Computed values

KSbBr4 in C2/c was studied in r2SCAN+rVV10, where its mean atoms-in-molecules (AIM) basin volume for K equals 22.5 Å^3, its mean atoms-in-molecules (AIM) basin volume for Sb equals 20.6 Å^3 and its mean atoms-in-molecules (AIM) basin volume for Br equals 42.2 Å^3.